Simulation summary

[r2SCAN shifted to the HSE06 gap] Ba₂BiO₆V [Cmc2₁]: refractive index at 589 nm (along a) = 2.01, refractive index at 589 nm (along b) = 1.94, refractive index at 589 nm (along c) = 2.07
[r2SCAN+U shifted to the HSE06 gap] CrO₅Sb [C2/c]: refractive index at 589 nm (at 12° from c) = 2.07, refractive index at 589 nm (at 35° from a) = 2.22, refractive index at 589 nm (along b) = 2.24
[r2SCAN+rVV10 shifted to the HSE06 gap] BaSe₄Sn₂Sr [P2/m]: refractive index at 589 nm (perpendicular to the ab plane) = 3.29, refractive index at 589 nm (along b) = 3.42, refractive index at 589 nm (along a) = 3.44
[r2SCAN shifted to the HSE06 gap] BaO₃Ti [P2₁/m]: refractive index at 589 nm (at 31° from a) = 1.79, refractive index at 589 nm (along b) = 1.84, refractive index at 589 nm (at 50° from c) = 1.88 [measured: BaO3Ti (P4mm): refractive index 2.4 (single crystal, at 633 nm, in the basal plane)]
[r2SCAN+rVV10 shifted to the HSE06 gap] C₂₄H₃₂N₄O₆ [P1̄]: refractive index at 589 nm (at 51° from b) = 1.53, refractive index at 589 nm (at 41° from c) = 1.79, refractive index at 589 nm (at 27° from a) = 1.80
[r2SCAN+rVV10 shifted to the HSE06 gap] C20H24Cl4N6Zn2 [P-1]: refractive index at 589 nm (at 42° from b) = 1.62, refractive index at 589 nm (at 28° from c) = 1.81, refractive index at 589 nm (at 46° from a) = 1.91
[r2SCAN+U shifted to the HSE06 gap] CrK₂O₃ [C2/c]: refractive index at 589 nm (at 20° from a) = 1.75, refractive index at 589 nm (along b) = 1.90, refractive index at 589 nm (at 27° from c) = 1.91
[r2SCAN shifted to the HSE06 gap] Cl₅Dy₃S₂ [Pnma]: refractive index at 589 nm (along a) = 2.21, refractive index at 589 nm (along b) = 2.16, refractive index at 589 nm (along c) = 2.11
[r2SCAN+rVV10 shifted to the HSE06 gap] GeInS₃ [P3̄1m]: refractive index at 589 nm (across c) = 2.91, refractive index at 589 nm (along c) = 2.62
[r2SCAN+rVV10 shifted to the HSE06 gap] Ba₂Cl₆Mg [P2₁/c]: refractive index at 589 nm (at 26° from a) = 1.76, refractive index at 589 nm (at 59° from c) = 1.77, refractive index at 589 nm (along b) = 1.77 [measured: Ba2Cl6Mg (phase not stated): refractive index 1.726 (at 589 nm, greatest principal value)]
[r2SCAN shifted to the HSE06 gap] AgF₈Na₂Tc [Cmmm]: refractive index at 589 nm (along a) = 1.78, refractive index at 589 nm (along b) = 1.54, refractive index at 589 nm (along c) = 3.10
[r2SCAN shifted to the HSE06 gap] GdHOSe [P2₁/m]: refractive index at 589 nm (perpendicular to the ab plane) = 2.18, refractive index at 589 nm (along b) = 2.21, refractive index at 589 nm (along a) = 2.45
[r2SCAN+U+rVV10 shifted to the HSE06 gap] Fe₂(NH₃)₁₀OCl₄·8NH₃ [P1̄]: refractive index at 589 nm (at 48° from b) = 1.57, refractive index at 589 nm (at 49° from c) = 1.57, refractive index at 589 nm (at 45° from b) = 1.65
[r2SCAN+U shifted to the HSE06 gap] Fe4OF6 [P42/nmc]: refractive index at 589 nm (across c) = 1.70, refractive index at 589 nm (along c) = 1.67
[r2SCAN shifted to the HSE06 gap] NpO₁₀P₂Ra₂ [C2/m]: refractive index at 589 nm (along b) = 1.71, refractive index at 589 nm (nearly perpendicular to the bc plane) = 1.72, refractive index at 589 nm (at 3° from c) = 1.77
[r2SCAN+rVV10 shifted to the HSE06 gap] AuGaLa₂Te₅ [Cmc2₁]: refractive index at 589 nm (along a) = 3.96, refractive index at 589 nm (along b) = 4.14, refractive index at 589 nm (along c) = 3.99